Simulation summary

At the DFT-PBE level, monoclinic Sc4Y3N7 (C2/m) ((001) biaxial strain, ε = -3.6%) shows a cell parameter a of 10.62 Å, a lattice parameter b of 3.195 Å, a c lattice constant of 10.17 Å, a D_calc of 5.269 g/cm³, a nearest-neighbor distance averaged over all atoms of 2.242 Å and a shortest Y nearest-neighbour distance of 2.326 Å. According to DFT-PBE, rhombohedral AlCuAg (R3m) has a cell parameter a of 2.865 Å, a c lattice constant of 19.28 Å, a D_calc of 7.212 g/cm³ and a nearest-neighbor distance averaged over all atoms of 2.627 Å.